{"compound": "cadmium sulphide", "space_group": "F-43m", "system": "tensile loading in the [100] direction, uniaxial stress state", "method": "r2SCAN", "d(Cd–S) of the most stretched bond at tensile strain ε = 0% [Å]": 2.544, "d(Cd–S) of the most stretched bond at tensile strain ε = 1% [Å]": 2.545, "d(Cd–S) of the most stretched bond at tensile strain ε = 2.5% [Å]": 2.548, "d(Cd–S) of the most stretched bond at tensile strain ε = 5% [Å]": 2.552, "d(Cd–S) of the most stretched bond at tensile strain ε = 7.5% [Å]": 2.558, "d(Cd–S) of the most stretched bond at tensile strain ε = 10% [Å]": 2.566}